Simulation summary

1. IrTi(010) slab (Cmcm), 12.2 Å thin film: LDA work function φ 4.58 eV
2. Pd4Au (Immm), (001) surface, 13.9 Å film: r2SCAN work function φ 4.92 eV
3. GaAg2Ca4(10-11) slab (R-3m), 8.8 Å thin film: r2SCAN+rVV10 work function φ 2.78 eV
4. ZnTi2N(001) slab (Cmcm), 8.3 Å thin film: LDA work function φ 3.55 eV
5. Mo2V(001) slab (C2/m), 4.4 Å thin film: LDA work function φ 5.04 eV
6. ZnPdZrMg(110) slab (F-43m), 4.6 Å thin film: r2SCAN work function φ 3.88 eV
7. AlAg2(100) slab (C2/c), 14.2 Å thin film: r2SCAN+D3(BJ) work function φ 4.19 eV
8. Ni3GaTe2 (P63/mmc), sheet, 4 layers: v2-sregTM work function φ 4.36 eV
9. Al2CuAu4Mg(10-10) slab (R-3m), 3.9 Å thin film: vdW-DF-cx work function φ 4.05 eV
10. MnV10(100) slab (C2/m), 13.7 Å thin film: OFR2 work function φ 3.86 eV
11. InZr3, (0001)-oriented film, around 10 angstroms thick, outermost indium swapped out for tin: v2-sregTM work function φ 4.21 eV
12. Au3Mg4As(10-10) slab (R-3m), 6.7 Å thin film: HSE06 work function φ 3.96 eV
13. Cu4Pd7Ti(10-10) slab (P-3m1), 11.1 Å thin film: PBEsol (remark: doubtful: the cell's symmetry or starting geometry may have kept it from a lower structure) work function φ 4.88 eV
14. Al4Ni3Ru2Ti, (110)-oriented film, around 8 angstroms thick, outermost aluminum swapped out for silver: PBEsol work function φ 4.79 eV
15. IrMo(110) slab (P4/mmm), 9.7 Å thin film: PBEsol work function φ 4.72 eV
16. CoIr(10-11) slab (P-3m1), 4.4 Å thin film: PBEsol work function φ 4.77 eV
17. PtAu4Ag (Cmc21), (010) surface, 22.1 Å film: optPBE-vdW (remark: doubtful: the cells may differ in a second way, such as a distortion that only some of them made, so their differences needn't come from the stated change) work function φ 5.16 eV
18. Zr5ScN6(010) slab (C2/m), 4.8 Å thin film: HISS work function φ 2.73 eV
19. PbRhZrLi(110) slab (F-43m), 6.9 Å thin film: r2SCAN work function φ 3.19 eV
20. NiPd2Ge4(10-11) slab (R-3m), 9.9 Å thin film: PBEsol work function φ 4.59 eV
21. PtMo(101) slab (P4/mmm), 11.3 Å thin film: LDA work function φ 5.37 eV
22. SnAuSb2(100) slab (Cmmm), 5.9 Å thin film: HSE06 work function φ 3.56 eV
23. GaPdY2(110) slab (Fm-3m), 12.4 Å thin film: r2SCAN work function φ 3.45 eV
24. Ir4RuY5(110) slab (P4/mmm), 7.2 Å thin film: HSE12s work function φ 3.85 eV